| Formula | Symmetry | System | Functional | Result |
|---|---|---|---|---|
| HfZr2CN2 | P3m1 | neutral Hf-on-Zr antisite (next to 3 C and 3 N), 24-atom cell | r2SCAN meta-GGA | N(E) within ~0.4 eV of EF 0.285 states/eV per atom |
| TlCsP₂S₆ | Imm2 | (100) facet, 10.6-Å-thick slab | DFT (PBEsol) | IP 5.74 eV |